| formula | symmetry | system | theory | remark | result | measured |
|---|---|---|---|---|---|---|
| La₂TiNbO₃N₃ | P2₁ | - | r²SCAN with the gap of HSE06, with independent particles | - | highest principal refractive index at 633 nm 3.05 | - |
| Cu4Sn3Ge | P-6m2 | - | DFT-r2SCAN | - | shear modulus 36 GPa; Young's modulus 95 GPa | - |
| PbSn₂PoTe₂ | P3m1 | - | r²SCAN+rVV10 | - | net moment 0.00 μB/atom | - |
| BaZn₂Sb₂ | Pnma | (011)-oriented surface | r²SCAN+rVV10 | - | surface energy 0.68 J/m2 | - |
| TiSnF6 | R-3 | - | DFT-r2SCAN | without LO-TO splitting | top optical phonon 594 cm-1 | - |
| Bi₃Te₄ | R-3m | - | r²SCAN+rVV10 | - | calculated band gap 0.00 eV | - |
| Ca₂CrRe₂O₁₂ | P2₁ | - | DFT-r2SCAN | - | net moment 0.00 μB/atom | - |
| Ca2Y6SbSe7 | Fm-3m | wavelength: 555, thickness: 200 | PBEsol, for the best-conducting or the mean polarisation | above a zero of ε1 at 1.84 eV that is too damped to count | energy of the lowest plasmon for the best-conducting or the mean polarisation 14.77 eV | - |
| MgGa | P4₂/mnm | - | DFT-r2SCAN | - | energy of formation 0.00 eV/atom | MgGa (I41/a): formation enthalpy = -26 kJ/mol (referred to solid Mg and solid Ga) |
| YAlSi₂O₄N₂ | C2/c | - | DFT-HSE06 | - | calculated band gap 5.59 eV | - |
| HfAlCN | P3m1 | (01-13)-oriented surface | DFT-r2SCAN | may be polar | surface energy 2.23 J/m2 | - |
| CeHfSbO6 | P312 | - | DFT-HSE06 | the magnetic order is undecided | net moment 0.11 μB/atom | - |
| Zn₄Si₁₀O₂₃F₂ | P1 | - | DFT-r2SCAN | - | electronic permittivity 2.35; lowest optical vibration at Γ 48 cm⁻¹; highest vibration at Γ, with the longitudinal shift 1245 cm⁻¹ | - |
| FeSi-type OsSi | P213 | - | r²SCAN, harmonic | - | lowest optical phonon at Γ (negative if imaginary) by r2SCAN 125 cm⁻¹; highest phonon at Γ without the LO shift by r2SCAN 478 cm⁻¹; lowest phonon among the waves that double the cell (negative if imaginary) by r2SCAN 79 cm⁻¹; most imaginary phonon (negative, or 0 if there is none) by r2SCAN 0 cm⁻¹; top of the phonon spectrum by r2SCAN 518 cm⁻¹; mean phonon frequency by r2SCAN 259 cm⁻¹ | - |
| Y4Si3 | I-43d | (332) surface | DFT-r2SCAN | - | surface energy 1.41 J/m2 | - |
| tungsten diboride | R-3m | (10-14)-oriented surface | DFT-r2SCAN | - | surface energy 2.22 J/m2 | - |